Relaxed structures from a DFT study of the aqueous cleavage of the Al-N bond of Al(OH)2(H2O)-NHAl(OH)2(H2O) (a cluster model of AlN) by acetic acid; 3 further explicit waters

They can include metastable forms and fragments. Learned potentials proposed many of the starting structures.

An intermediate (2 Al, 2 C, 19 H, 1 N and 11 O atoms, singlet), relaxed in B3LYP-D4 in a continuum of water:
35
pbc="F F F"
O 1.61 -1.144 -1.895
Al 2.035 -1.141 -0.178
O 3.766 -1.364 0.06
O 1.244 -2.366 0.841
N 1.39 0.504 0.508
Al -0.537 0.653 0.965
O -0.223 1.945 2.211
O -0.337 -0.863 2.241
O -0.856 1.921 -0.498
O -3.067 -1.311 -0.074
C -1.94 -1.437 -0.612
C -1.706 -2.481 -1.671
O -0.935 -0.699 -0.315
O 0.19 4.117 0.738
O 0.289 1.041 -2.73
O -2.478 0.705 1.382
H 2.253 -1.515 -2.513
H 4.364 -0.88 -0.525
H 1.799 -3.056 1.229
H 0.047 -0.622 3.099
H 1.634 1.259 -0.14
H -0.949 2.163 2.81
H 0.27 -1.567 1.832
H 1.909 0.731 1.361
H -0.489 2.816 -0.292
H -0.357 0.765 -3.397
H -1.427 -1.98 -2.611
H -0.855 -3.114 -1.377
H -2.599 -3.098 -1.831
H 0.126 3.382 1.416
H 1.138 4.241 0.582
H -0.463 1.629 -1.374
H 0.773 0.207 -2.468
H -2.716 0.639 2.32
H -2.905 -0.082 0.906

The products' complex (2 Al, 2 C, 19 H, 1 N and 11 O atoms, singlet), relaxed in B3LYP-D4 in a continuum of water:
35
pbc="F F F"
O -1.381 0.619 1.567
Al -1.142 2.228 0.785
O 0.575 2.78 0.766
O -2.509 3.113 0.076
N -1.524 3.227 2.551
Al 1.845 -0.828 0.063
O 0.272 -1.19 0.981
O 3.372 -1.536 0.585
O 1.631 0.297 -1.312
O -0.598 -2.921 -0.775
C 0.511 -3.062 -1.354
C 0.674 -4.082 -2.451
O 1.549 -2.377 -1.05
O -2.302 -0.802 -1.513
O 2.049 0.73 1.258
O -0.762 1.329 -0.914
H -0.39 -0.432 1.255
H -2.533 -0.889 -2.45
H -2.667 2.946 -0.862
H 3.905 -1.062 1.236
H -0.902 2.963 3.321
H -0.25 -1.864 0.457
H 2.957 1.044 1.383
H -1.434 4.241 2.442
H -1.614 0.593 2.505
H 1.484 1.565 1.061
H 1.093 -3.597 -3.346
H 1.399 -4.844 -2.124
H -0.28 -4.564 -2.694
H 0.828 3.47 1.393
H -1.74 -1.582 -1.315
H 1.558 -0.137 -2.173
H -2.479 3.064 2.882
H -1.366 0.577 -1.157
H 0.171 0.986 -1.077

The reactants' complex (2 Al, 2 C, 19 H, 1 N and 11 O atoms, singlet), relaxed in B3LYP-D4 in a continuum of water:
35
pbc="F F F"
O -1.172 -2.617 2.461
Al -1.375 -0.241 -0.48
O -0.067 0.555 -1.72
O -1.974 1.625 -0.065
N -0.534 -2.023 -0.84
Al 1.293 -2.31 -0.439
O 1.263 -2.063 1.324
O 1.988 -3.836 -0.93
O 2.019 -0.993 -1.367
O 0.086 3.114 -0.749
C 1.029 3.204 0.109
C 1.905 4.437 0.052
O 1.255 2.322 0.981
O -2.734 -0.41 -1.657
O -0.169 0.144 1.004
O -2.539 -0.969 0.92
H -0.244 -2.48 2.141
H 0.098 1.509 -1.52
H -2.73 1.875 -0.619
H -1.249 2.299 -0.255
H -1.106 -2.736 -0.378
H 2.069 -2.141 1.851
H 1.776 -4.621 -0.407
H 2.939 -0.726 -1.247
H -0.692 -2.191 -1.838
H 0.825 0.089 -1.656
H 1.281 5.33 0.217
H 2.341 4.528 -0.955
H 2.705 4.404 0.802
H -1.159 -2.375 3.4
H -2.547 -0.083 -2.546
H 0.379 0.997 0.968
H 0.442 -0.586 1.286
H -3.322 -1.435 0.585
H -2.081 -1.593 1.567
